Compound, System, Theory, Remark, Result
CH3CHO* → CH3CO* + H* on Rh(111), -, optB88-vdW//rev-vdW-DF2, the same calculation in rev-vdW-DF2 missed its lab check; the saddle is mainly another motion than the bond's breaking, activation barrier from the adsorbed reactant 0.25 eV; energy of the transition state relative to the gas-phase reactant -0.75 eV
MoOBr3* → MoBr3* + O* on Mo(111), -, rev-vdW-DF2, "this method missed its lab check; only an estimate, as no saddle converged; further bonds break past the saddle", activation barrier from the adsorbed reactant 0.08 eV
elementary step C2H5* + * → CH3* + CH2* on Al-terminated RuAl(100), -, r²SCAN+rVV10//rev-vdW-DF2, the same calculation in rev-vdW-DF2 missed its lab check, activation barrier from the adsorbed reactant 2.43 eV
reaction Al(Cp)* → Al* + (Cp)* on Al/Sc-terminated Al3Sc(111), -, optB88-vdW//rev-vdW-DF2, the same calculation in rev-vdW-DF2 missed its lab check, activation barrier from the adsorbed reactant 0.31 eV; energy of the transition state relative to the gas-phase reactant -1.35 eV
"I atom transfer from adsorbed SiI3CH3 to the Si-terminated Mo3Si(110) surface, leaving SiI2CH3*", -, RPBE//rev-vdW-DF2, -, activation barrier from the adsorbed reactant 0.04 eV; energy of the transition state relative to the gas-phase reactant -0.47 eV
the reaction cyclo[C(CCH2)CCHCHCH]* → cyclo[C(CCH)CCHCHCH]* + H* on Al/Ni-terminated NiAl(110), -, rev-vdW-DF2, this method missed its lab check, activation barrier from the adsorbed reactant 1.01 eV
WOF3* → WOF2* + F* on W(110), -, RPBE//rev-vdW-DF2, -, activation barrier from the adsorbed reactant 0.76 eV
the reaction AlH2(acac)* → AlH2* + acac* on Ru(0001), acac: acetylacetonate, optB88-vdW//rev-vdW-DF2, the same calculation in rev-vdW-DF2 missed its lab check, activation barrier from the adsorbed reactant 1.86 eV; energy of the transition state relative to the gas-phase reactant -1.47 eV